Computed values

According to DFT (r2SCAN), the (100) surface of NbMoO4 (space group I-4m2) (7.9 Å film) has a work function φ of 3.80 eV.

At the DFT (r2SCAN) level, substitutional palladium on the platinum site (Pd<sub>Pt</sub>) in Pt<sub>3</sub>Sc<sub>3</sub>Mg<sub>2</sub> (space group P6<sub>3</sub>/mcm) (1 in 12) shows an average DOS within approximately ±0.4 eV of the Fermi level of 0.657 states/eV per atom.

At the hybrid DFT (HSE06) level, a neutral missing aluminum atom (v<sub>Al</sub>) (6-fold site) in inverse spinel nickel aluminate (space group Imma) (28-atom cell) shows a calculated maximum gap around the Fermi energy of 0.954 eV, a calculated energy gap between occupied and unoccupied states of 0.277 eV, a total magnetic moment per cell of 5 Bohr magnetons and a largest on-site spin moment of 1.222 Bohr magnetons. Experimentally, undoped NiAl2O4 (spinel, Fd-3m) has an optical gap of 3.34 eV (ceramic, 298 K, UV-Vis absorption).

According to DFT (r2SCAN), a neutral missing strontium atom (v<sub>Sr</sub>) in a sheet of SrO<sub>4</sub>Cl<sub>2</sub> (28-atom cell) has a total magnetic moment per cell of 2 Bohr magnetons and a largest on-site spin moment of 0.084 Bohr magnetons.